Ru₄S₃OCl₄ [P3m1, trigonal] / rVV10 / density of states within about 0.4 eV of the Fermi level: 0.855 states/eV per atom / spin polarisation near the Fermi level: -5.60 % / shear modulus (Hill average): 19.17 GPa / Young's modulus (Hill average): 50.67 GPa / elastic constant C11: 128.8 GPa / elastic constant C12: 56.64 GPa
GaAl₄N₅ (gallium aluminum nitride) [I4/m, tetragonal] / HSE06 hybrid DFT / theoretical band gap: 4.81 eV
LiNaNb₂O₆ (lithium sodium niobium oxide) [Pmm2, orthorhombic] / HSE06 hybrid DFT / theoretical band gap: 3.23 eV
ZrRhP [F-43m] / r2SCAN meta-GGA / lowest optical phonon at the zone centre (negative if imaginary): 231.0 cm⁻¹ / mean lattice thermal conductivity at 300 K: 18.80 W/(m K) / mean lattice thermal conductivity at 300 K with a single isotope of each element: 19.30 W/(m K)